DFT results

orthorhombic copper germanium selenide in Imm2, no. 44, Te_Se (next to 2 Cu and 2 Ge), 1 out of 15; HSE; substitution energy E_sub 0.30 eV
Ni2Pt4Fe3 in C2/m, no. 12; AM05 (remark: doubtful: it includes the strain energy of another functional's geometry); ΔEf -0.15 eV atom⁻¹
Ti2MnTe6, neutral Ti vacancy in a sheet, 27-atom cell; GGA-PBEsol; thickness t measured between outermost atomic centres 3.626 Å; mean outward relaxation of the nearest neighbours around the defect -0.132 Å; maximum displacement of a host atom from its unrelaxed position 0.480 Å
TiF3 in Pm-3m, Ru substituting for Ti, 1 in 8; BLYP (remark: doubtful: it includes the strain energy of another functional's geometry); substitution energy E_sub 6.61 eV
ordered Sc0.875In0.125N in Pmmm, no. 47, Si_N (site 2 of 5), 1 out of 16; HSE; calculated HOMO-LUMO gap 0.000 eV
cadmium chloride in Fdd2, no. 43; HISS+SOC; average electron effective mass 0.46 mₑ
Mg2Pd5Ag5 in C2/m; MS-PBEl; electronic DOS in a window of about ±0.4 eV centered on the Fermi energy 0.350 states/eV per atom
Hf2Pd3Ag in P4mm, (110) surface, 4.8 Å film; r²SCAN; work function 4.11 eV
SnAlLiSe4 in Imma, no. 74; Hartree-Fock; median photon energy of the optical transitions 11.49 eV
Sr2MgP2 in Cmc21; LDA; average electron effective mass 0.35 mₑ
Fe2Al in I4/mmm, (100) surface, 5.7 Å film; r2SCAN+rVV10; calculated band gap 0.00 eV
PdRhCa2 in Fm-3m, no. 225, neutral H_i, 32-atom cell, chemical potentials of the pure elements; OFR2 (remark: doubtful: it includes the strain energy of another functional's geometry); formation enthalpy -0.82 eV
AuPt2Sr4 in R-3m, no. 166; PET-OMAD-S (machine-learned potential); ΔEf -0.63 eV atom⁻¹
manganese aluminum in Pm-3m, no. 221, In_Al, 1 out of 16; r²SCAN; electronic DOS in a window of about ±0.4 eV centered on the Fermi energy 0.579 states/eV per atom; spin polarisation near the Fermi level -20.10 %; total spin magnetic moment of the cell 46.16 μB; largest local spin magnetic moment μ_spin 3.024 μB
BaFeO6I in P312, (11-20) surface, 7.9 Å film; HSE (remark: not the ground state); electron affinity (EA) 5.17 eV
TiMnO4 in P2/c, (001) surface, 4.9 Å film; HSE (remark: not the ground state); valence band maximum below the vacuum level 7.96 eV
ordered W0.8Mo0.2C in P-6m2, no. 187, Ta_W (site 1 of 2), 1 out of 16; BEEF-vdW (remark: doubtful: it includes the strain energy of another functional's geometry); substitution energy E_sub -0.15 eV
ordered ZrTiGe0.5Si0.5 in P4mm, no. 99; MGGAC; electronic DOS in a window of about ±0.4 eV centered on the Fermi energy 0.741 states/eV per atom
GaSe2 in P-1, no. 2, nanosheet, 4 ML; rVV10; average electron effective mass 0.26 mₑ
CoIrLaP2 in I-4m2, no. 119, neutral Ir_La, 25-atom cell, chemical potentials of the pure elements; PET-OMat-S (machine-learned potential); formation enthalpy 3.88 eV
CoFeMn2 in I4/mmm, no. 139, (100) surface plane, slab thickness = 3.4 Å; HSE; magnetic moment 3.28 μB/atom
La2Au2Ga in P4/mbm, Lu substituting for La, 1 in 12; r²SCAN; electronic DOS in a window of about ±0.4 eV centered on the Fermi energy 0.657 states/eV per atom
Au5Y3 in P-62m, no. 189; r²SCAN; C33 132.4 GPa; C44 34.98 GPa; isotropic Poisson ratio (VRH) 0.347; polycrystalline P-wave velocity 3.524 km s⁻¹; transverse elastic wave velocity in the polycrystal 1.706 km s⁻¹; θD from elastic constants 203.3 K
Ni8Al in I4/mmm, (001) surface, 7.0 Å film; optPBE-vdW; electronic DOS in a window of about ±0.2 eV centered on the Fermi energy 1.550 states/eV per atom; spin polarisation near the Fermi level -65.43 %; largest local spin magnetic moment μ_spin 0.511 μB